compound	symmetry	functional	remark	effective mass of electrons [m₀]
orthorhombic SbO(AsO4)	P212121	r2SCAN+rVV10	-	0.44
rhombohedral aluminium orthovanadate	R32	r2SCAN+rVV10	or more	50.00
tetragonal iodine(V) fluoride	I4	r2SCAN	-	1.87
TlSbF8	P-1	r2SCAN+rVV10	-	0.76
trigonal InGeAsO6	P312	r2SCAN+rVV10	-	0.26
rhombohedral TlInF6	R-3	r2SCAN+rVV10	-	0.53
rhombohedral SrPb(BO3)2	R-3	r2SCAN+rVV10	-	0.92
rhombohedral indium trifluoride	R-3c	r2SCAN+rVV10	-	0.50
trigonal Pb2Cd(BO3)2	P-3	r2SCAN	-	1.48
double perovskite Pb2MgTeO6	Fm-3m	r2SCAN+rVV10	-	0.50
tetragonal LiGeBO4	I-4	r2SCAN+rVV10	-	0.59
orthorhombic indium oxide chloride	Pmmn	r2SCAN+rVV10	-	0.35
rhombohedral Sr2HgBr6	R-3	r2SCAN	-	1.02
CdCl2	C2/m	r2SCAN+D4	-	0.39
orthorhombic YBiO2Cl2	Imma	r2SCAN+D4	-	0.59
rhombohedral cadmium dibromide	R-3m	r2SCAN+D4	-	0.31